1. clausthalite (PbSe), Bi_Pb: r2SCAN+rVV10 bismuth Bader net charge at a total defect charge of +1 1.17 e
2. Al3InP4 (P-43m), Bi_P, an ordered alloy: r2SCAN bismuth Bader net charge at a total defect charge of +1 -1.19 e, bismuth Bader net charge at a total defect charge of 0 -1.46 e
3. Al3GaP4 (P-43m), Bi_Ga, an ordered alloy: r2SCAN bismuth Bader net charge at a total defect charge of +2 0.81 e, bismuth Bader net charge at a total defect charge of +1 0.83 e, bismuth Bader net charge at a total defect charge of 0 0.84 e
4. GaAlSb2 (P-4m2), Bi on Al's site, an ordered alloy: r2SCAN+rVV10 bismuth Bader net charge at a total defect charge of +2 0.18 e, bismuth Bader net charge at a total defect charge of +1 0.27 e, bismuth Bader net charge at a total defect charge of 0 0.35 e
5. ScAl7N8 (Cm), Bi on Sc's site, an ordered alloy: r2SCAN bismuth Bader net charge at a total defect charge of +2 1.96 e, bismuth Bader net charge at a total defect charge of +1 1.63 e, bismuth Bader net charge at a total defect charge of 0 1.43 e, bismuth Bader net charge at a total defect charge of -1 0.92 e